Computed values

Ba3Mg3AsN2H3 (space group R3); HISS (remark: doubtful); reciprocal of the direction-averaged inverse hole effective mass: 2.326 m0
CoIr5 (space group P4/mmm, No. 123); PBEsol+SOC; density of states N(E) averaged over approximately E_F ± 0.2 eV: 1.058 states/eV per atom; highest spin magnetic moment among all atomic sites: 1.322 μB; maximum magnitude of the site-projected orbital moment: 0.069 μB
Cs2PbCl2Br2 (space group I4/mmm, No. 139); mBEEF; conduction-band effective mass: 0.36 m0
SrLu2O4 (space group Fd-3m, No. 227); GGA-PBEsol; ε(0): 14.6